crystal  symmetry  case  theory  remark  result
UPS  P4/nmm  neutral V$_{U}$ center, 24-atom cell, from the pure elements  SevenNet-l3i5 (machine-learned potential)  -  ΔE$_f$ 2.46 eV
FeC$_6$N$_6$H$_8$O$_2$  C2/m  S$_{O}$ center, 1 in 4  HSE06  doubtful  calculated widest gap in the density of states around E$_F$ 3.120 eV
CaCu2O3  Pmmn  -  HSE06  doubtful: the average over energy may be far from the value at the Fermi level itself, and can even change the other way  average DOS within approximately ±0.4 eV of the Fermi level 0.188 states/eV per atom
MoNbS$_3$Se  -  As$_{Se}$ center in a sheet, 1 in 6  mTASK  doubtful  work function 5.71 eV
ZnMg$_2$O$_3$  Cmmm  (010) surface, 19.1 Å film  PBEsol  -  EA 2.87 eV
CdSn4Te5  I4/mmm  (001) surface, 15.5 Å film  r²SCAN  doubtful  work function 4.41 eV
W2GaSi3  P4mm  neutral Ga vacancy, 24-atom cell  r²SCAN  -  average outward breathing displacement of the defect's nearest neighbours -0.017 Å; maximum atomic displacement in the host lattice 0.104 Å
Al$_2$Ru  Fddd  Ag$_{Al}$ center, 1 in 16  HSE06  doubtful: it includes the strain energy of another functional's geometry  substitution energy E$_{sub}$ 3.20 eV
IrZrAs  P$\bar{6}$m2  (11$\bar{2}$0) surface, 10.8 Å film  r²SCAN  -  average DOS within approximately ±0.2 eV of the Fermi level 0.464 states/eV per atom
PdNi$_5$Co$_2$  Pm  -  PBEsol  -  mean separation ⟨d⟩ between nickel and its 12 closest neighbors 2.492 Å; mean separation ⟨d⟩ between palladium and its 12 closest neighbors 2.526 Å
ZnCuPt$_2$Sc$_4$  R$\bar{3}$m  -  MACE-MPA-0 (machine-learned potential)  -  C$_{44}$ 37.88 GPa; ν (Hill average) 0.313; speed of sound (longitudinal, polycrystalline) 4.369 km s⁻¹; polycrystalline shear wave velocity 2.279 km s⁻¹; Θ$_D$ (elastic) 290.3 K
Zn$_2$HgBeS$_4$  R3m  -  MACE-MPA-0 (machine-learned potential)  -  K$_0$ 65 GPa
CrInBaF$_6$  P3m1  -  r²SCAN  -  largest local spin magnetic moment μ$_{spin}$ 2.541 μB
zinc blende ZnS  -  Pb$_{Zn}$ center, 1 in 16  HSE06  doubtful: it includes the strain energy of another functional's geometry  substitution energy E$_{sub}$ 2.11 eV
CrCoMgS$_4$  Imma  -  TM  -  calculated widest gap in the density of states around E$_F$ 0.767 eV; calculated gap between the highest occupied and lowest unoccupied levels 0.767 eV
SnGe  Pmma  -  optPBE-vdW  -  average DOS within approximately ±0.2 eV of the Fermi level 0.097 states/eV per atom